Simulation summary

* a regular Al-O bond near the interface of amorphous Al2O3 on bixbyite In2O3(001), 2.0 Å into the amorphous Al2O3 from interface 2, total charge 0, reaction: Al-O + H2 → Al-H + H-O: DFT-r2SCAN (remark: one path at one site in one model; may include a change elsewhere in the stack; an end point may not be fully relaxed; the path dips below its start; only H's modes are counted, with one too many at the saddle; not checked against measurements) zero-point correction to the forward barrier (with hydrogen) -0.077 eV, zero-point correction to the forward barrier (with deuterium) -0.054 eV, zero-point correction to the reverse barrier (with hydrogen) -0.104 eV, zero-point correction to the reverse barrier (with deuterium) -0.074 eV, zero-point correction to the reaction energy (with hydrogen) 0.028 eV, zero-point correction to the reaction energy (with deuterium) 0.020 eV
* C (Fd3̄m), Ar interstitial: DFT-HSE06 (remark: the carriers may be the host's own; a lower state may be missing; this method missed its lab check on levels) zero phonon line (electron capture at charge +1) 3.94 eV, relaxation energy (electron capture at charge +1) 0.18 eV, mean phonon energy (electron capture at charge +1) 126 meV, lower bound on the Huang Rhys factor (electron capture at charge +1) 1.4, classical barrier to nonradiative capture (electron capture at charge +1) 19.63 eV, emission peak if radiative (electron capture at charge +1) 3.76 eV
* gaseous ScCp3, name: tris(cyclopentadienyl)scandium: ωB97M-V without VV10//ωB97X-D3(BJ) dipole moment 0.01 D
* CH₂Br + F⁺ + 2e⁻ channel in the electron ionization of gas-phase CH₂FBr: ωB97M-V//ωB97X-D3(BJ) thermochemical threshold energy at 0 K 22.13 eV
* isolated neutral Si–Tc atom pair, interaction energy as a fraction of the bare internuclear repulsion, lowest state identified: scalar-relativistic r2SCAN (remark: not checked against measurements; r2SCAN's free Tc atom has a configuration that isn't the lowest in CCSD(T)) screening function (1.5 Å apart) 0.00125, screening function (1.6 Å apart) 0.000509, screening function (1.8 Å apart) -0.000403, screening function (2 Å apart) -0.000832
* bare Ru(0001) versus methylated amorphous SiO2 (a model of SiOCH), with 2.8 Si-CH3 and 1.4 OH per nm², initial uptake of bis(ethylcyclopentadienyl)ruthenium after the inhibitor thiophene (100 Pa; a full layer wherever it stays), precursor at 10 Pa: transition-state theory on r2SCAN+rVV10 (no better than guessing on published processes) (remark: this method missed its lab check on sticking probabilities; first steps on ideal surfaces, not a film's selectivity; one patch of a glass that a learned potential made; the limits are for a further step that takes 1 s or no time; the slab may have a lower form; this approach missed its lab check on selectivity; uptake on Ru(0001) is rough; uptake on SiOCH may be too high) lower limit of log10 of the uptake rate on Ru(0001) over that on SiOCH (150 °C) 16.5, upper limit of log10 of the uptake rate on Ru(0001) over that on SiOCH (150 °C) 20.4
* amorphous SiO2 with 4.1 OH per nm², reaction [C2H3O2]* + WCl5 → Cl* + [C2H3O2]WCl4 at a full inhibitor layer of acetic acid (bound by AcOH + OH* → C2H3O2* + H2O; 3.4 per nm²), less one molecule per cell,, 1.45 nm² cell, gas at 10 Pa: transition-state theory on HSE06-D3(BJ)//r2SCAN+rVV10 (remark: not checked against measurements; an unconfirmed saddle; one patch of a glass that a learned potential made; the slab has a lower form; with estimated vibrations) log10 of the net rate per site in s⁻¹, ignoring competing reactions (250 °C) -6.7, log10 of the net rate per site in s⁻¹, ignoring competing reactions (400 °C) -5.4, log10 of the net rate per site in s⁻¹, ignoring competing reactions (550 °C) -4.5
* gas-phase dissociative electron attachment e⁻ + InH2(iPr) → InH(iPr)⁻ + H: CCSD(T)//ωB97X-D3(BJ) (remark: not checked against measurements) thermochemical threshold energy at 0 K 1.57 eV